According to r2SCAN+rVV10, the reaction Mo(PhEt)2 → C16H19Mo* + H* (by C-H scission, on the surface's metal atoms; Mo(PhEt)2 = bis(ethylbenzene)molybdenum) at a full inhibitor layer of bis(dimethylamino)dimethylsilane (bound by SiMe2(NMe2)2 → SiC4H12N* + C2H6N*; 1.1 per nm²), less one molecule per cell, on bare TiN(100) surface (surface cell area 1.78 nm²) (remark: not checked against measurements; from a constrained structure, not a true saddle) has an activation barrier from the adsorbed state of 0.98 eV.

According to rev-vdW-DF2//r2SCAN+rVV10, the etch step (*NH)2(*O)SiF + HF(g) + HF(g) → (*NH)(*O)SiF2···*NH2 + HF(g) (HF adding across the Si-N back bond, with a second HF as the proton's relay; NH in place of two of the site's O neighbours) on hydroxylated α-cristobalite SiO$_{2}$(101) with 4.9 single silanols per nm² (1.63 nm² supercell) (remark: r2SCAN+rVV10 missed its lab check on barriers; a higher saddle may lie on the way; the saddle covers only a later part of the step) has an activation energy from the adsorbed state of 0.38 eV and a TS energy relative to separated reactants of -0.64 eV.

At the RPBE//r2SCAN+rVV10 level, the etch step (*Si)2(*SiI)SiI + HI(g) → (*Si)2SiI2 + *SiHI (HI breaking the Si-Si dimer bond) on dimer-reconstructed Si(100)-(2×1) surface with each dimer atom capped by one I (1.18 nm² supercell) (remark: r2SCAN+rVV10 missed its lab check on barriers; a lower path may exist; includes the strain of a crowded layer) shows an activation energy from the adsorbed state of 2.79 eV, a TS energy relative to separated reactants of 2.83 eV, a reverse activation barrier relative to an intermediate of 1.31 eV and an effective activation energy E$_{a}$,eff (largest uphill climb from any state to a later one) of 2.83 eV.

According to HSE06-D3(BJ)//r2SCAN+rVV10, the reaction Ge2H6(g) + Cl* → GeH3* + GeH3Cl(g) (exchange with a surface group; the two bonds swap partners) at a surface Ge atom next to Si on Si(001) surface with a 2×1 surface unit cell and Cl termination (2.36 nm² supercell) (remark: not checked against measurements; a lower path may exist) has an activation energy from the adsorbed state of 2.10 eV, a transition state energy with respect to the isolated reactants of 1.79 eV and a reverse barrier height with respect to the products in their adsorbed state of 2.14 eV.

At the r2SCAN+rVV10 level, the etch step (*Ge)3GeH + NH3(g) → (*Ge)2GeH(NH2) + *GeH (NH3 breaking the Ge-Ge back bond) on Ge(111), with one H on each top Ge atom (1.25 nm² cell) (remark: this method missed its lab check on barriers) shows an activation energy from the adsorbed state of 2.06 eV, a barrier height relative to the separated reactants of 1.93 eV, a reverse activation energy of 0.73 eV and a largest energy rise from any state to a later one on the reaction profile (overall barrier) of 2.06 eV.

According to HSE06-D3(BJ)//r2SCAN+rVV10, the etch step (*N)Si(OH)3 + H2O(g) → *NH + Si(OH)4(g) (H2O breaking the last Si-N back bond; once the site has reacted with 2 H2O) on amorphous Si$_{3}$N$_{4}$ surface terminated with 4.3 NH$_{2}$ and 4.3 NH per nm² (Si site, reactant r(Si-O) = 1.62, 1.64, 1.64 Å and r(Si-N) = 1.75 Å, rupture of the 1.75 Å bond, A$_{cell}$ = 1.16 nm²) (remark: r2SCAN+rVV10 missed its lab check on barriers; its edge-sharing tetrahedra may be unusually reactive; one patch of a glass that a learned potential made; one site of one small amorphous model; the surface is metastable, as it has a lower form) has an activation energy from the adsorbed state of 1.68 eV, a barrier height relative to the separated reactants of 1.20 eV and an energy barrier for the back reaction from the adsorbed product complex of 2.25 eV.

According to rev-vdW-DF2//r2SCAN+rVV10, the reaction toluidine → C7H8N* + H* (by C-H scission; toluidine = p-toluidine) on W(110) (clean surface) (surface cell area 1.13 nm²) (remark: r2SCAN+rVV10 missed its lab check on barriers) has an activation barrier from the adsorbed state of 0.63 eV and a TS energy relative to separated reactants of -2.66 eV.

According to PBE0-D3(BJ) on r2SCAN+rVV10 geometries, the reaction Hf-O + NH3 → Hf-NH2 + H-O of one molecule with one Hf-O bond in glassy HfO$_{2}$ (for one representative 2.04 Å Hf–O bond, attacked Hf coordinated by 6 O, leaving O by 3 Hf, at 103° and 140° to the breaking bond) (remark: barely checked against measurements; a learned potential made the glass; other bonds change too; probably about 0.2 eV too low, to judge by coupled cluster on molecules; the search is unsure in glasses with a metal; includes the molecule's move from another atom, where it may react more easily; the attacked bond doesn't fully break) has a transition-state energy above the molecule's lowest state beside the bond of 2.50 eV.

According to r2SCAN+rVV10, the reaction O-H* + O-ZnEt* → (O)2Zn* + C2H6 (later ligand exchange; following O-H* + ZnEt2 → O-ZnEt* + C2H6; the grafted Zn is bonded to one O and two OH of the surface) on α-phase Al$_{2}$O$_{3}$(0001) surface after hydroxylation, with an areal density of bridging OH of 15.3 nm⁻² (1.37 nm² supercell) (remark: this method missed its lab check on barriers) has an activation energy of 1.36 eV and a reverse barrier height with respect to the products in their adsorbed state of 1.27 eV.

At the HSE06-D3(BJ)//r2SCAN+rVV10 level, the reaction Si-H* + MoOCl4 → Si-MoOCl3* + HCl on 4H-SiC(0001) surface with each outermost Si atom capped by a single H (surface cell area 0.98 nm²) (remark: r2SCAN+rVV10 missed its lab check on barriers; a lower path may exist; a spin crossing wasn't calculated; an electron probably moves on adsorption; on the hexagonally stacked one of this polytype's two terraces) shows an activation barrier from the adsorbed state of 2.60 eV.

According to optB88-vdW//r2SCAN+rVV10, the reaction BuSH → C4H9S* + H* (BuSH = butanethiol) on Mo(110) (clean surface) (surface cell area 1.12 nm²) (remark: r2SCAN+rVV10 missed its lab check on barriers) has an activation barrier from the adsorbed state of 0.18 eV and a TS energy relative to separated reactants of -1.67 eV.

According to rev-vdW-DF2//r2SCAN+rVV10, the reaction nPrCOOH → C4H7O2* + H* (by O-H scission; nPrCOOH = butanoic acid) on Ru(0001) (clean surface) (surface cell area 1.01 nm²) (remark: r2SCAN+rVV10 missed its lab check on barriers) has an activation barrier from the adsorbed state of 0.39 eV and a TS energy relative to separated reactants of -0.66 eV.